1. Sb2SeTe2, freestanding sheet, -1.5% in-plane biaxial strain: LDA (remark: doubtful) E_vac − E_CBM 4.62 eV
2. WMoS4, sheet: HSE06 E_vac − E_CBM 3.77 eV
3. CdH2O2, sheet: HSE06 E_vac − E_CBM 1.72 eV
4. Ti2S3Se, freestanding sheet, uniaxially strained by +1% along a shortest lattice vector: LDA E_vac − E_CBM 6.10 eV